the reaction Ti(CH3)2Cl2* → Ti(CH3)Cl2* + CH3* on Al-terminated Al3Ti(110)
functional: optB88-vdW//rev-vdW-DF2
remark: the same calculation in rev-vdW-DF2 missed its lab check; the saddle has no imaginary mode on a rigid slab
forward activation barrier from the adsorbed reactant: 0.58 eV

CH3C(O)CHC(CH2)O(ads) → CH3CCHC(CH2)O(ads) + O(ads) on Si-terminated NiSi2(111)
functional: RPBE//rev-vdW-DF2
forward activation barrier from the adsorbed reactant: 1.30 eV

elementary step AlH2(CH3)* → AlH(CH3)* + H* at the Al/Sc-terminated (111) surface of Al3Sc
functional: rev-vdW-DF2
remark: this method missed its lab check
forward activation barrier from the adsorbed reactant: 0.00 eV
Ea,app (from the gas-phase reactant): -1.98 eV

the reaction (CH3)3CNH* → (CH3)3CN* + H* on Si-terminated tetragonal WSi2(112)
functional: r2SCAN+rVV10//rev-vdW-DF2
remark: the same calculation in rev-vdW-DF2 missed its lab check
forward activation barrier from the adsorbed reactant: 1.50 eV

the reaction PF3* → PF2* + F* on Mo(110)
functional: RPBE//rev-vdW-DF2
forward activation barrier from the adsorbed reactant: 0.32 eV
Ea,app (from the gas-phase reactant): -0.60 eV

elementary step *SiCl2I2 → *SiCl2I + *I on tetragonal-phase MoSi2(110) with mixed Mo/Si termination
functional: rev-vdW-DF2
remark: this method missed its lab check; the barrier may be too low, as DFT didn't follow the whole path
forward activation barrier from the adsorbed reactant: 0.29 eV
Ea,app (from the gas-phase reactant): -2.49 eV

reaction Ru(acac)2(CO)2* → Ru(acac)(CO)2* + acac* on Ru(0001) precovered with 5.7 NH per nm², 1.59 nm² cell, acac: acetylacetonate
functional: RPBE//rev-vdW-DF2
remark: DFT didn't follow the whole path; the reactant is unbound in this method, so this means little
forward activation barrier from the adsorbed reactant: 0.57 eV

COOH* → CO* + OH* on Rh(111)
functional: optB88-vdW//rev-vdW-DF2
remark: the same calculation in rev-vdW-DF2 missed its lab check
forward activation barrier from the adsorbed reactant: 0.46 eV

MoOCl2* → MoCl2* + O* on the Mo/N-terminated β-Mo2N(001) surface
functional: r2SCAN+rVV10//rev-vdW-DF2
remark: the same calculation in rev-vdW-DF2 missed its lab check
forward activation barrier from the adsorbed reactant: 1.05 eV

reaction Rh(Me-amd)(CO)2* → Rh(Me-amd)(CO)* + CO* on Si-terminated MnP-type RhSi(011) (axes b < a < c), Me-amd: N,N'-dimethylacetamidinate
functional: optB88-vdW//rev-vdW-DF2
remark: the same calculation in rev-vdW-DF2 missed its lab check; the saddle has no imaginary mode on a rigid slab
forward activation barrier from the adsorbed reactant: 0.71 eV
Ea,app (from the gas-phase reactant): -2.90 eV

SiCl2CH3(ads) → SiClCH3(ads) + Cl(ads) on Si-terminated Mo3Si(110)
functional: rev-vdW-DF2
remark: this method missed its lab check
forward activation barrier from the adsorbed reactant: 0.24 eV

elementary step Ti(NH)Br3* → TiNBr3* + H* at the N/Ti-terminated (100) surface of TiN
functional: rev-vdW-DF2
remark: this method missed its lab check
forward activation barrier from the adsorbed reactant: 1.54 eV

dissociation of adsorbed Nb(CH3)3Cl2 into adsorbed Nb(CH3)2Cl2 and CH3 on the Si-terminated NbSi2(10-12) surface
functional: RPBE//rev-vdW-DF2
remark: the reactant is unbound in this method, so this means little
forward activation barrier from the adsorbed reactant: 0.15 eV

dissociation of adsorbed CCHCH2CHCCH2CH2CO into adsorbed CCHCH2CHCCHCH2CO and H on Ir(111)
functional: optB88-vdW//rev-vdW-DF2
remark: the same calculation in rev-vdW-DF2 missed its lab check
forward activation barrier from the adsorbed reactant: 1.07 eV

dissociation of adsorbed SiH3Cl into adsorbed SiH3 and Cl on Cu(111)
functional: RPBE//rev-vdW-DF2
remark: the reactant is unbound in this method, so this means little
forward activation barrier from the adsorbed reactant: 0.45 eV

elementary step Ni(cyclo[CCHCHCHCH])(ads) → Ni(ads) + cyclo[CCHCHCHCH](ads) on the Ni(111) surface
functional: r2SCAN+rVV10//rev-vdW-DF2
remark: the same calculation in rev-vdW-DF2 missed its lab check; the saddle has no imaginary mode on a rigid slab; the top lies below the separated reactants or products
forward activation barrier from the adsorbed reactant: 0.80 eV

reaction Al(CH3CH(CH2)CH3)2(Me-amd)* → Al(CH3CH(CH2)CH3)(Me-amd)* + CH3CH(CH2)CH3* on Al-terminated RuAl(100), Me-amd: N,N'-dimethylacetamidinate
functional: optB88-vdW//rev-vdW-DF2
remark: the same calculation in rev-vdW-DF2 missed its lab check
forward activation barrier from the adsorbed reactant: 0.61 eV
Ea,app (from the gas-phase reactant): -1.37 eV

reaction C2* → 2 C* on Si/Ti-terminated C54-TiSi2(131) (axes a < b < c)
functional: RPBE//rev-vdW-DF2
remark: the saddle has no imaginary mode on a rigid slab; the surface itself rearranges; a much lower path may exist
forward activation barrier from the adsorbed reactant: 1.74 eV

elementary step AlH2F* → AlHF* + H* at the Al/Ir-terminated (110) surface of IrAl
functional: r2SCAN+rVV10//rev-vdW-DF2
remark: the same calculation in rev-vdW-DF2 missed its lab check; a bond is so stretched that an adsorbate may be little more than its pieces
forward activation barrier from the adsorbed reactant: 0.13 eV

reaction cyclo[C(CH2CH3)(Si)CHCHCHCH]* → (EtCp)* + Si* on Ni/Si-terminated NiSi(010) (axes b < a < c)
functional: RPBE//rev-vdW-DF2
forward activation barrier from the adsorbed reactant: 0.44 eV

the reaction CH3CH2CH2CH2* → CH3CH2CH2CH* + H* on Pt(111)
functional: optB88-vdW//rev-vdW-DF2
remark: the same calculation in rev-vdW-DF2 missed its lab check
forward activation barrier from the adsorbed reactant: 0.84 eV

HCOOH* → HCO* + OH* on W(110)
functional: r2SCAN+rVV10//rev-vdW-DF2
remark: the same calculation in rev-vdW-DF2 missed its lab check
forward activation barrier from the adsorbed reactant: 0.27 eV
Ea,app (from the gas-phase reactant): -1.85 eV

*HCHO → *CH2 + *O on theta-CuAl2(001) (Al-terminated)
functional: optB88-vdW//rev-vdW-DF2
remark: the same calculation in rev-vdW-DF2 missed its lab check
forward activation barrier from the adsorbed reactant: 0.61 eV
Ea,app (from the gas-phase reactant): -2.02 eV

the reaction C2H2* → 2 CH* on Si-terminated Mo5Si3(110)
functional: RPBE//rev-vdW-DF2
forward activation barrier from the adsorbed reactant: 1.62 eV
Ea,app (from the gas-phase reactant): -0.45 eV